First-principles data

orthorhombic FeZn₃O₄ (C222, No. 21)
functional: r2SCAN+U
net magnetic moment μ: 0.00 μ_B/atom